Calculated properties

compound & space group & system & functional & remark & result \\
\hline
ZnInGaO4 & R3m, No. 160 & Sb_In center, ordered structure, charge state +2, phonon-carrier scattering neglected, directionally averaged & r2SCAN + T-matrix and Boltzmann transport & this method missed its lab check on dopants that give free carriers; the defect's scattering is probably a little low; the real, disordered material conducts heat much less well & lattice contribution to the thermal conductivity at 300 K with 1 × 10¹⁷ defects per cm³ 24.8 W/m-K; lattice thermal conductivity κL (300 K, 1e18 defects/cm³) 24.7 W/m-K; 300 K lattice thermal conductivity at a defect density of 1E19 cm-3 24.5 W/m-K; lattice contribution to the thermal conductivity at 300 K with 1 × 10²⁰ defects per cm³ 22.5 W/m-K; phonon heat conductivity for 1 × 10²¹ defects per cubic centimeter at 300 K 15.8 W/m-K \\
a single Mg adatom on Si(111), with one CH3 on each top Si atom & - & - & transition-state theory on HSE06//r2SCAN+rVV10 & the same calculation in r2SCAN+rVV10 missed its lab check on barriers; the prefactor is assumed, and may be tenfold off; only a scale, as the barrier is under 3 kT & adatom hop rate per path along the easy diffusion direction at 25 °C 6.2e+12 s⁻¹; adatom hop rate per path along the easy diffusion direction at 100 °C 7.8e+12 s⁻¹; adatom hop rate per path along the easy diffusion direction at 250 °C 1.1e+13 s⁻¹; adatom hop rate per path along the easy diffusion direction at 400 °C 1.4e+13 s⁻¹ \\
RuAl & Pm-3m, No. 221 & freestanding (100) thin film (t = 1.04 nm), 7 atomic layers, Al-terminated on both sides, ordered O adlayer of 5.6 atoms/nm² on the top surface, T = 300 K, transport along [011] & RPBE on rescaled r2SCAN geometries & not checked against measurements & G_ball/W 9.36 G₀/nm; conductance per unit cross-section in the ballistic limit 0.686 ×10¹⁵ S/m²; (G_bal/A)/(G_bal/A)_bulk 0.517; ratio of electrical conductivity to that of the bulk for a common constant relaxation time 0.474; G_bal/G_bal,clean along the same crystal direction 0.952 \\
gaseous RhCp(CO)2 & - & name: dicarbonyl(cyclopentadienyl)rhodium & ωB97M-V//ωB97X-D3(BJ) & not checked against measurements & vertical ionization energy 7.62 eV; adiabatic ionization potential 7.28 eV; adiabatic electron affinity 0.45 eV; first VDE of the corresponding monoanion 1.31 eV \\